crystal & symmetry & system & functional & substitution energy E$_{sub}$ [eV] \\
\hline
rock-salt RbBr & Fm-3m & I substituting for Br, 1 in 16 & SevenNet-0+D3(BJ) (machine-learned potential) & 0.51 \\